Computed values

c-BN, complex formed by a H interstitial defect and substitutional C on the B site (H(i)–C(B)), charge +1, spin 1/2, about C3v symmetry, nucleus: B with 4 N at 1.53 to 1.57 Å, 2.3 Å from the atom with the most spin, mean of 3 alike | r2SCAN on HSE06 geometries | e²qQ/h for ¹¹B 0.63 MHz | spin-up minus spin-down electron count in the atom's Voronoi cell 0.020 electrons